| formula | case | method | remark | result |
|---|---|---|---|---|
| amorphous multicomponent oxide with In, Ga and Zn cations in a mole ratio of 1:1:4 | Zn atom (bonded to 3 O and 1 H; to 4 O without the defect; 1.75 Å from the defect) at an O vacancy holding two H (charge +2; as one H on metal and a hydroxyl; the missing O was bonded to 1 Ga and 2 Zn; nearest metals Ga at 1.8 Å, Zn at 1.9 Å, Zn at 2.9 Å, Ga at 3.3 Å and Zn at 3.4 Å) | LAK on r2SCAN geometries | such values missed their lab check; a learned potential made the glass | C_Q(⁶⁷Zn) -15.9 MHz |
| HfO2(001) (monoclinic phase, bare surface) | etch step *HfBr2 + HBr(g) → *HfBr2-Br + H (on 1 O) (HBr splitting its H-Br bond; once the site has reacted with 2 HBr), simulation cell with a 1.06 nm² cross-section parallel to the surface | rev-vdW-DF2//r2SCAN+rVV10 | not checked against measurements; the surface is metastable, as it has a lower form | binding energy of the reactant on the surface before reaction (negative if bound) -0.26 eV |
| a-InGaZnO4 (cooling rate 270 K/ps) | Zn atom (bonded to 4 O; 2.47 Å from the defect) at interstitial H (charge +1; as a hydroxyl; nearest metals Ga at 2.4 Å, Zn at 2.5 Å, Zn at 2.6 Å, In at 2.9 Å and Zn at 2.9 Å) | r2SCAN | not checked against measurements; a learned potential made the glass; includes a lasting rearrangement of the glass; without the cell's charged background, about 0.2 eV higher per unit of positive charge; with the core hole its sign may differ | initial-state Zn 1s core-level binding energy shift relative to the Zn average in the defect-free film 0.28 eV; initial-state contribution to the Zn 1s binding energy shift, referenced to the same atom with no defect present 0.24 eV |
| reaction Ru(C2H5)Cp(CO)2* → Ru(C2H4)Cp(CO)2* + H* on Ru(0001) precovered with 10.1 O per nm² | 1.59 nm² of surface per periodic cell | r2SCAN+rVV10//rev-vdW-DF2 | the same calculation in rev-vdW-DF2 missed its lab check on clean surfaces' barriers; any barrier to entering the layer is left out | transition-state energy relative to the gas-phase reactant -0.59 eV |
| the gas-phase dissociation CF3COOH⁻ → CF3⁻ + HOCO | parent molecule: trifluoroacetic acid | ωB97M-V//ωB97X-D3(BJ) | not checked against measurements; the ion is at best metastable | dissociation energy D_0 2.06 eV |
| CH3N* → CH2N* + H* on the Si-terminated NiSi2(111) surface | - | optB88-vdW//rev-vdW-DF2 | the same calculation in rev-vdW-DF2 missed its lab check | activation energy (Ea) relative to the adsorbed reactant state 0.61 eV |
| monoclinic zirconium(IV) oxide | C dopant on an O site, charge +1, spin 1/2, on the O site with 3 Zr at a mean 2.09 Å, about C1 symmetry, nucleus: Zr with 6 O at 2.05 to 2.30 Å and 1 C at 2.50 Å, 2.5 Å from the atom with the most spin | HSE06 | this charge is never the stable one; the isotropic part is numerically unsure by about 3 MHz; the isotropic part lacks core polarization | ⁹¹Zr isotropic hyperfine coupling constant -59.0 MHz |
| bare tungsten(110) | reaction PC4H11O3* → PC4H10O2* + HO* at a full inhibitor layer of butylphosphonic acid (bound by BuPO3H2 → PC4H10O3* + ½ H2; 5.4 per nm²), cell footprint 1.48 nm² | rev-vdW-DF2//r2SCAN+rVV10 | r2SCAN+rVV10 missed its lab check on layers' densities and losses; an unconfirmed saddle; other bonds change too | largest step barrier relative to a minimum on the path 0.65 eV |